Computed values

| formula | symmetry | functional | remark | result | lab value |
|---|---|---|---|---|---|
| MnGa | P21, no. 4 | r2SCAN | - | site magnetic moment (max.) 3.52 μB; μ_0M_s 0.00 T; absolute DOS spin polarization at EF 0.00 %; lowest energy among non-FM spin configurations, referenced to FM -39.4 meV per magnetic atom | MnGa (L1_0, P4/mmm): saturation magnetisation = 0.78 T |
| Sr2Zn4Mn2As2Te5 | I-4m2, no. 119 | r2SCAN+rVV10 | - | site magnetic moment (max.) 3.93 μB; μ_0M_s 0.00 T; lowest energy among non-FM spin configurations, referenced to FM -449 meV per magnetic atom | - |
| Rb3Cu2O5 | Cmcm, no. 63 | r2SCANh | the magnetic order is undecided | site magnetic moment (max.) 0.94 μB; μ_0M_s 0.05 T; lowest energy among non-FM spin configurations, referenced to FM 0.0 meV per magnetic atom | - |
| NiAs2S4 | Pnma, no. 62 | r2SCAN+rVV10 | - | site magnetic moment (max.) 1.34 μB; μ_0M_s 0.00 T; lowest energy among non-FM spin configurations, referenced to FM -30 meV per magnetic atom | - |
| CuMgNiCoSe4 | P63/mmc, no. 194 | r2SCAN+rVV10 | - | site magnetic moment (max.) 1.06 μB; μ_0M_s 0.00 T; absolute DOS spin polarization at EF 0.00 %; lowest energy among non-FM spin configurations, referenced to FM -53 meV per magnetic atom | - |
| Cu3WO5 | Pma2, no. 28 | r2SCAN+U | - | site magnetic moment (max.) 0.60 μB; μ_0M_s 0.00 T; absolute DOS spin polarization at EF 1 %; lowest energy among non-FM spin configurations, referenced to FM -6 meV per magnetic atom | - |
| Ru2P2S | P21, no. 4 | r2SCAN+rVV10 | - | site magnetic moment (max.) 0.28 μB; μ_0M_s 0.00 T; absolute DOS spin polarization at EF 0.00 % | - |
| Ti4Mn4N | R-3m, no. 166 | r2SCAN | - | site magnetic moment (max.) 2.99 μB; μ_0M_s 0.12 T; absolute DOS spin polarization at EF 43 % | - |